DFT results

cubic ordered Sr0.75Ca0.25O (Pm-3m, #221), neutral Ca-on-Sr antisite (Ca_Sr), supercell of 32 atoms
functional: HSE06
mean outward relaxation of the nearest neighbours around the defect: -0.066 Å
maximum change in position of a host atom: 0.070 Å

tetragonal intermetallic TiIr2Co3Al2 (P-4m2, #115), neutral Al-on-Co antisite (Al_Co) (8-fold site), supercell of 32 atoms
functional: r2SCAN
mean outward relaxation of the nearest neighbours around the defect: 0.023 Å
maximum change in position of a host atom: 0.035 Å

orthorhombic intermetallic LaAuAl (Imm2, #44), neutral La vacancy defect (Vac_La) (12-fold site), supercell of 24 atoms
functional: r2SCAN
mean outward relaxation of the nearest neighbours around the defect: -0.051 Å
maximum change in position of a host atom: 0.186 Å

rhombohedral gallium aluminum antimonide GaAl5Sb6 (R3, #146), neutral Ga-on-Al antisite (Ga_Al) (site 2 of 3), supercell of 48 atoms
functional: HSE06
mean outward relaxation of the nearest neighbours around the defect: -0.007 Å
maximum change in position of a host atom: 0.008 Å

monoclinic magnesium lead sulfide Mg2Pb3S5 (C2/m, #12), neutral S-on-Pb antisite (S_Pb) (site 2 of 2), supercell of 40 atoms
functional: r2SCAN
mean outward relaxation of the nearest neighbours around the defect: -0.043 Å
maximum change in position of a host atom: 0.515 Å

orthorhombic intermetallic LaHfCo10 (Pmmm, #47), neutral Co vacancy defect (Vac_Co) (site 3 of 5), supercell of 24 atoms
functional: r2SCAN
mean outward relaxation of the nearest neighbours around the defect: -0.030 Å
maximum change in position of a host atom: 0.212 Å

TiWCo8Al2 (P3m1), neutral Co vacancy (site 1 of 4), 36-atom cell
functional: r2SCAN
remark: doubtful: the result may have an error that comes from the set-up or the analysis
mean outward relaxation of the nearest neighbours around the defect: -0.190 Å

monoclinic cesium lithium mercury selenide CsLiHgSe2 (C2/m, #12), neutral Se vacancy defect (Vac_Se), supercell of 30 atoms
functional: r2SCAN
mean outward relaxation of the nearest neighbours around the defect: -0.187 Å
maximum change in position of a host atom: 1.415 Å

triclinic bismuth sulfide Bi2S3 (P-1, #2), neutral S vacancy defect (Vac_S) (6-fold site), supercell of 30 atoms
functional: r2SCAN
mean outward relaxation of the nearest neighbours around the defect: -0.070 Å
maximum change in position of a host atom: 0.122 Å

orthorhombic Ga2AlN2P (Imm2, #44), neutral P-on-N antisite (P_N), supercell of 30 atoms
functional: HSE06
mean outward relaxation of the nearest neighbours around the defect: 0.281 Å
maximum change in position of a host atom: 0.345 Å

C15 ScAl2, neutral Al vacancy defect (Vac_Al), supercell of 24 atoms
functional: r2SCAN
mean outward relaxation of the nearest neighbours around the defect: -0.086 Å
maximum change in position of a host atom: 0.095 Å

tetragonal intermetallic Ta4Pt (I4/m, #87), neutral Pt vacancy defect (Vac_Pt), supercell of 25 atoms
functional: r2SCAN
mean outward relaxation of the nearest neighbours around the defect: -0.023 Å
maximum change in position of a host atom: 0.065 Å

rhombohedral W2TiSi2C5 (R3m, #160), neutral Si vacancy defect (Vac_Si) (site 2 of 2), supercell of 40 atoms
functional: r2SCAN
mean outward relaxation of the nearest neighbours around the defect: 0.232 Å
maximum change in position of a host atom: 0.275 Å

hexagonal intermetallic Ba2Sr3InGa5 (P-6m2, #187), neutral Ga vacancy defect (Vac_Ga) (4-fold site), supercell of 33 atoms
functional: r2SCAN
mean outward relaxation of the nearest neighbours around the defect: -0.042 Å
maximum change in position of a host atom: 0.162 Å

tetragonal ordered Sr0.5Ca0.5IrSi (P4mm, #99), neutral Si vacancy defect (Vac_Si) (site 1 of 2), supercell of 24 atoms
functional: r2SCAN
mean outward relaxation of the nearest neighbours around the defect: -0.001 Å
maximum change in position of a host atom: 0.148 Å

In3Ga5Sb8 (P3m1), neutral Sb vacancy (site 8 of 8), 48-atom cell
functional: r2SCAN
mean outward relaxation of the nearest neighbours around the defect: -0.370 Å
maximum change in position of a host atom: 0.619 Å

monoclinic uranium osmium silicide UOs2Si2 (C2/m, #12), neutral Os vacancy defect (Vac_Os), supercell of 30 atoms
functional: PBEsol
mean outward relaxation of the nearest neighbours around the defect: -0.271 Å
maximum change in position of a host atom: 0.272 Å

monoclinic Ga6NPAs4 (Cm, #8), neutral Ga vacancy defect (Vac_Ga) (site 4 of 6), supercell of 36 atoms
functional: r2SCAN
remark: doubtful: the result may have an error that comes from the set-up or the analysis
mean outward relaxation of the nearest neighbours around the defect: 0.451 Å

trigonal ordered Mg0.375Cd0.25Zn0.375O (P3m1, #156), neutral O vacancy defect (Vac_O) (site 6 of 8), supercell of 64 atoms
functional: HSE06
mean outward relaxation of the nearest neighbours around the defect: -0.117 Å
maximum change in position of a host atom: 0.263 Å

tetragonal intermetallic Ba2Ga3Sn5 (P-4m2, #115), neutral Ba vacancy defect (Vac_Ba), supercell of 30 atoms
functional: r2SCAN
mean outward relaxation of the nearest neighbours around the defect: -0.037 Å
maximum change in position of a host atom: 0.171 Å

monoclinic intermetallic Ca3Au2Zn9 (C2/m, #12), neutral Ca vacancy defect (Vac_Ca) (next to 2 Au and 14 Zn), supercell of 28 atoms
functional: r2SCAN
mean outward relaxation of the nearest neighbours around the defect: -0.053 Å
maximum change in position of a host atom: 0.157 Å

orthorhombic ordered Zr1.5Ti1.5Au (Pmm2, #25), neutral Ti-on-Zr antisite (Ti_Zr) (site 1 of 2), supercell of 32 atoms
functional: r2SCAN
mean outward relaxation of the nearest neighbours around the defect: -0.036 Å
maximum change in position of a host atom: 0.076 Å

Y6GaSb2 (P31m), neutral Sb vacancy, 27-atom cell
functional: r2SCAN
mean outward relaxation of the nearest neighbours around the defect: 0.028 Å
maximum change in position of a host atom: 0.197 Å

orthorhombic In5N2PAs2 (Imm2, #44), neutral In vacancy defect (Vac_In) (next to 2 As and 2 P), supercell of 30 atoms
functional: r2SCAN
mean outward relaxation of the nearest neighbours around the defect: -0.460 Å
maximum change in position of a host atom: 0.542 Å